SrSn3Se4 in Pm
functional: r²SCAN+SOC
remark: The undoped crystal's own electrons and holes change the coefficient by 10 μV/K or more up to 10¹⁸ per cm³ at 900 K, and the second set's often at heavier doping and lower temperature too. Those values hang on the gap, and on giving electrons and holes the same relaxation time. r2SCAN usually makes a gap too narrow. HSE06 gives these bands a gap of 0.83 eV
undoped conductivity over relaxation time (best conducting, 600 K): 0.0079 ×10¹⁸ per Ω m s
undoped conductivity over relaxation time (best conducting, 900 K): 0.14 ×10¹⁸ per Ω m s
undoped conductivity over relaxation time (second, 600 K): 0.0057 ×10¹⁸ per Ω m s
undoped conductivity over relaxation time (second, 900 K): 0.098 ×10¹⁸ per Ω m s
undoped conductivity over relaxation time (third, 600 K): 0.0018 ×10¹⁸ per Ω m s
undoped conductivity over relaxation time (third, 900 K): 0.030 ×10¹⁸ per Ω m s